Simulation summary

CuSe4TaW (Pmn2_1) (temperature: 300) was studied in r²SCAN, where its lattice thermal conductivity along c at 300 K by the Boltzmann equation in r2SCAN equals 3.72 W/(m K).
HoMgSc (Pnma) was studied in GGA-PBEsol (remark: 4f moments left out), where its magnetic moment equals 0.00 μB/atom.
Within r²SCAN, HfOs2Si (Fm-3m) is found to have a shear modulus of 118 GPa and a Young's modulus of 310 GPa.
Within r²SCAN+U+rVV10 with independent particles and r²SCAN+U+rVV10's gap, where absorption reaches 1 per μm, CaCuO2 (P4/mmm) (remark: by direct transitions alone, 0.97 eV above the indirect gap) is found to have a photon energy at which absorption reaches 1 per μm of 1.82 eV.